LaPdAu4 [P-6m2, hexagonal] was studied in r²SCAN, where its bulk modulus equals 127 GPa.

Within r²SCAN shifted to the HSE06 gap, CsNd(SeO3)2 [C2/c] is found to have a refractive index at long wavelengths of 1.81, an electronic permittivity of 3.28, a refractive index at 589 nm of 1.84, a birefringence at long wavelengths of 0.098, a birefringence at 589 nm of 0.106 and a Abbe number of 39.

Within r²SCAN+rVV10 shifted to the HSE06 gap, C15H6F4INO [P21, monoclinic] is found to have an onset of direct absorption at 1 per μm of 3.72 eV, a calculated onset above band gap of 0.01 eV, an onset of direct absorption at 10 per μm of 3.76 eV, a direct absorption at 589 nm of 0.00 per μm and an efficiency of an ideal solar cell 0.5 μm thick by direct absorption of 0.5 %.

Within r²SCAN, Mg4In7Bi [C2/m, monoclinic] is found to have a reflectance (450 nm) of 85 %, a reflectance (550 nm) of 83 %, a reflectance (633 nm) of 84 % and a reflectance (650 nm) of 84 %.

Within r²SCAN, NiCu3 [Imm2, orthorhombic] is found to have a resistivity times mean free path along worst axis of 8.57 ×10⁻¹⁶ Ω m².

Mg2Ir5InB2 [P4/mbm, tetragonal] was studied in r²SCAN, where its volume equals 14 Å³/atom.

Within r²SCAN+rVV10, C20H20Cl2N2O4 [P-1, triclinic] is found to have a mean Bader basin volume (C) of 9.5 Å³, a mean Bader basin volume (H) of 5.7 Å³, a mean Bader basin volume (O) of 16.6 Å³, a mean Bader basin volume (N) of 13.3 Å³ and a mean Bader basin volume (Cl) of 28.2 Å³.

Pd4Pt4Sn [I4/mmm, tetragonal] was studied in r²SCAN, where its electrons per atom (filled shells, Pd 4d) equals 9.3, its band centre from the Fermi level (filled shells, Pd 4d) equals -2.82 eV, its electrons per atom (filled shells, Pt 5d) equals 9.0, its band centre from the Fermi level (filled shells, Pt 5d) equals -3.07 eV, its electrons per atom (filled shells, Sn 5s) equals 1.3 and its band centre from the Fermi level (filled shells, Sn 5s) equals -8.53 eV.

Ra3Sc2AmO9 [P-3m1, trigonal] was studied in HSE06, where its calculated least direct gap equals 1.66 eV.

Tl2InCrBr6 [P21/c, monoclinic] was studied in r²SCAN+U+rVV10, where its electrons per atom (filled shells, Cr 3d) equals 4.6, its band centre from the valence band top (filled shells, Cr 3d) equals -3.08 eV, its electrons per atom (filled shells, Br 4p) equals 5.4 and its band centre from the valence band top (filled shells, Br 4p) equals -2.89 eV.

Y4PtPSe2 [P2/m, monoclinic] was studied in r²SCAN, where its volume equals 24 Å³/atom.

Within r²SCAN, VRh4Al5 [P4/mmm, tetragonal] is found to have a mean Bader basin volume (V) of 14.5 Å³, a mean Bader basin volume (Rh) of 21.9 Å³ and a mean Bader basin volume (Al) of 6.6 Å³.

Within r²SCAN+U+rVV10, Cd3CoCl8 [R-3m, rhombohedral] is found to have an electron mass (in the ab plane) of 32 m_e.

Rb3As2 [C2/c] was studied in r²SCAN+rVV10, where its formation energy equals -0.5 eV/atom.

LaYCu4Sn4 [P4mm] was studied in r²SCAN, where its formation energy equals -0.4 eV/atom.

C6H18Cl3InO3S3 [P-1, triclinic] was studied in r²SCAN+rVV10, where its energy above hull equals 110 meV/atom, its cohesive energy equals 3.78 eV/atom and its density equals 1.95 g/cm³.